First-principles data

compound & symmetry & functional & remark & energy of mixing from CaMgS2O8 and CaMgTe2O8 in the P-3m1 structure [meV/atom] \\
\hline
CaMgTeSO8 & P3m1 & r2SCAN & doubtful: the cell and its end members may not have kept one structure & 56.18 \\